* PdNi5 (P-3m1): SevenNet-l3i5 (machine-learned potential) incompressibility 219 GPa
* Ti2MnTe6 (No. 164), neutral titanium antisite on the manganese site, simulation box of 36 atoms: r²SCAN+rVV10 mean density of states in a window of roughly ±0.4 eV centred on E_F 0.452 states/eV per atom, spin polarization ratio near the Fermi energy 25.36 %, total magnetic moment per cell 9.549 Bohr magnetons, largest single-site spin moment (m_max) 3.575 Bohr magnetons
* In2TiF6 (No. 12): HISS calculated widest band gap in the vicinity of the Fermi level 2.418 eV, calculated HOMO-LUMO energy gap ΔE_HL 2.418 eV
* Cu2ZnSnSe4 (No. 121), zirconium-on-tin substitution, 1/5 substitution: optB88-vdW (remark: doubtful: it includes the strain energy of another functional's geometry) substitution energy -2.01 eV
* Sr2Ta2O7 (No. 12): HSE06 unit-cell edge length a 6.790 Å, lattice constant b 10.35 Å, unit-cell edge length c 5.701 Å
* Y2Ir4CuP3 (No. 115), neutral yttrium-site vacancy, simulation box of 40 atoms: HISS mean density of states in a window of roughly ±0.4 eV centred on E_F 0.210 states/eV per atom
* La8GeTe4S3 (No. 166), neutral tellurium-site vacancy (site 2 of 2), 32-atom simulation cell, with respect to the elemental phases: r2SCAN E_form 4.43 eV
* RbZn4P3 (No. 166), neutral zinc-site vacancy (4-fold site), 32-atom simulation cell, with respect to the elemental phases: r2SCAN (remark: doubtful) E_form 1.25 eV
* Nb6PtGa (No. 139), (100) face, d_slab = 9.5 Å: HSE06 (remark: doubtful: it includes the strain energy of another functional's geometry) γ_surf 2.19 J m-2
* MgLu2TiO6 (No. 14), neutral titanium-site vacancy, simulation box of 40 atoms: r²SCAN+D3(BJ)-ATM total magnetic moment per cell 4 Bohr magnetons, largest single-site spin moment (m_max) 0.659 Bohr magnetons
* Ti2PdN (P63/mmc), (11-20) surface, 7.4 Å film: HSE06 (remark: doubtful: it includes the strain energy of another functional's geometry) γ_surf 2.16 J m-2
* A15 Ti3Pt: AM05 mean density of states in a window of roughly ±0.4 eV centred on E_F 1.251 states/eV per atom
* AgGaS2 (No. 31), (100) face, d_slab = 7.8 Å: HSE06 average nearest-neighbor distance ⟨d_NN⟩ 2.280 Å, distance between the top and bottom atomic planes of the slab 6.873 Å, smallest interatomic separation 2.145 Å
* WTiSi3C5 (No. 156), nitrogen-on-carbon substitution (next to 1 Si and 3 Ti), 1/20 substitution: rev-vdW-DF2 (remark: doubtful: it includes the strain energy of another functional's geometry) substitution energy -2.74 eV
* Rb2N3I (No. 127), (100) face, d_slab = 6.2 Å: PBEsol E_vac − E_VBM 5.42 eV
* CuGe3As4 (Pmn21), Sb substituting for As (site 1 of 3), 1 in 16: PET-MAD-S 1.6 (machine-learned potential) (remark: doubtful: it relaxed to a cell whose proportions differ from the given one's by over 8%) substitution energy 0.32 eV